Computed values

Mg2ScPd (No. 63), Ta incorporated on the Sc sublattice, substituted fraction x = 1/6
functional: DFT-r2SCAN
substitution energy E_sub: 2.25 eV

Sn3Ge3STe5 (P1)
functional: DFT-PBEsol
cell length a: 4.246 angstrom
unit-cell edge length b: 7.483 angstrom
cell parameter along the c axis: 11.27 angstrom

1T-SnSe2 (P-3m1), W substituting for Sn, 1 in 9
functional: r²SCAN+rVV10
cell length a: 3.832 angstrom
cell parameter along the c axis: 6.157 angstrom
mean dopant–neighbour distance over the 6 closest atoms: 2.545 angstrom
atomic volume change ΔΩ/Ω_0: -1.072 %

AgSn2Sb3 (No. 9), neutral Sb vacancy (site 3 of 3), supercell size: 36 atoms, reference: pure elements
functional: DFT (LDA)
remark: doubtful: it includes the strain energy of another functional's geometry
energy of formation: 1.11 eV

In6NP5 (No. 25)
functional: HISS
calculated largest E_g near the Fermi energy: 0.694 eV
calculated energy gap between occupied and unoccupied states: 0.694 eV

Y5CuIn4 (1 1 0) surface (No. 123), slab thickness = 9.9 Å
functional: WC
remark: doubtful: it includes the strain energy of another functional's geometry
surface energy σ: 1.11 J m-2

HfPtS4 (No. 164), neutral Pt vacancy, supercell size: 24 atoms, reference: pure elements
functional: DFT (LDA)
remark: doubtful: it includes the strain energy of another functional's geometry
energy of formation: 4.10 eV

Y5ScAl4 (P4/mmm)
functional: DFT-r2SCAN
cell length a: 3.619 angstrom
cell parameter along the c axis: 18.76 angstrom
density: 4.037 g cm⁻³
mean NN distance: 3.148 angstrom
minimum distance between any two atoms: 3.121 angstrom

RuNiSi (P3m1), Co substituting for Ni (next to 3 Ni, 6 Ru and 5 Si), 1 in 12
functional: DFT-r2SCAN
substitution energy E_sub: 0.22 eV

Mn3Ir4Ga (Pmmm), neutral Ir vacancy (next to 4 Ga, 4 Ir and 4 Mn), 32-atom cell
functional: DFT-PBEsol
remark: doubtful
average DOS within approximately ±0.4 eV of the Fermi level: 0.655 states/eV per atom
spin polarization P close to the Fermi level: 3.06 %
cell spin magnetic moment: 14.3 μ_B
maximum spin magnetic moment on a single atom: 3.006 μ_B

Ti2Nb2CN3 (1 1 0) surface (No. 123), slab thickness = 4.3 Å
functional: DFT-r2SCAN
work function: 2.97 eV

ScInN2 (Pmma)
functional: DFT-PBEsol
m_e*: 0.34 m_e

Hg3ZnSe4 (I-42m)
functional: DFT-r2SCAN
formation energy: -0.40 eV per atom

SrAgTeF (No. 129)
functional: DFT-HSE06
average volume per atom: 22.9 Å^3/atom

WPd6Zn (P4/mmm), neutral W vacancy, 32-atom cell
functional: DFT-r2SCAN
average DOS within approximately ±0.4 eV of the Fermi level: 0.663 states/eV per atom

YCu2Ga2 (No. 69)
functional: DFT (LDA)
average DOS within approximately ±0.4 eV of the Fermi level: 0.471 states/eV per atom

AgAlSe2 (silver aluminium diselenide) (No. 166), (11-20) slab, slab thickness = 5.6 Å
functional: DFT-HSE06
ionization energy: 6.19 eV

NaICl2 (10-10) surface (No. 194), slab thickness = 11.4 Å
functional: DFT-r2SCAN
surface energy σ: 0.10 J m-2

Ca2CuO3 (Immm), Mg substituting for Cu, 1 in 5
functional: DFT-r2SCAN
substitution energy E_sub: -2.68 eV

Nb4Co2Ag (No. 65)
functional: DFT (LDA)
remark: doubtful: it includes the strain energy of another functional's geometry
ΔE_mix vs. P6/mmm Nb4Co3 and P6/mmm Nb4Ag3: 64.26 meV per atom

SnSiGe2 (No. 115), neutral Sn on the Si site, 32-atom host supercell
functional: r²SCAN50
calculated largest E_g near the Fermi energy: 2.369 eV
calculated energy gap between occupied and unoccupied states: 2.369 eV

ilmenite NiTiO3 (R-3), Y substituting for Ti, 1 in 8
functional: DFT-r2SCAN
remark: not the ground state
cell length a: 5.084 angstrom
cell parameter along the c axis: 13.63 angstrom
mean dopant–neighbour distance over the 6 closest atoms: 2.247 angstrom
atomic volume change ΔΩ/Ω_0: 1.662 %

URh2Ge2 (No. 129)
functional: DFT-r2SCAN
remark: not the ground state
magnetic moment: 0.52 Bohr magnetons per atom

SrBi2O4 (C2/m), Na substituting for Bi (site 2 of 2), 1 in 8
functional: DFT (LDA)
remark: doubtful: the moment doesn't fit the electron count, so bands are partly filled on this k-mesh
cell spin magnetic moment: 1.333 μ_B
maximum spin magnetic moment on a single atom: 0.793 μ_B

Sn3PtS7Te (No. 160), Bi incorporated on the Sn sublattice, substituted fraction x = 1/6
functional: SCAN+rVV10
remark: doubtful: it includes the strain energy of another functional's geometry
substitution energy E_sub: 1.32 eV

CsH2N (No. 1), C incorporated on the N sublattice, substituted fraction x = 1/8
functional: DFT-r2SCAN
cell spin magnetic moment: 1 μ_B
maximum spin magnetic moment on a single atom: 0.267 μ_B

W5CrN6 (No. 156), neutral W on the Cr site, supercell size: 48 atoms, reference: pure elements
functional: DFT-PBEsol
energy of formation: 1.28 eV

Ti3Ru2Sn3 (10-10) surface (No. 189), slab thickness = 6.3 Å
functional: AM05
calculated energy band gap: 0.00 eV

In2Ga3Sb5 (F222), S substituting for Sb (next to 4 Ga and 2 Sb), 1 in 15
functional: DFT-r2SCAN
substitution energy E_sub: -0.48 eV

Al2GeTe (No. 122)
functional: DFT-PBEsol
formation energy: -0.15 eV per atom

Co2P2O7 (dicobalt diphosphate) (No. 12)
functional: DFT-PBEsol
formation energy: -1.66 eV per atom

MoAl, (100) thin film, thickness ~8 Å, Pt replacing the outermost Al atoms
functional: DFT-r2SCAN
work function: 4.05 eV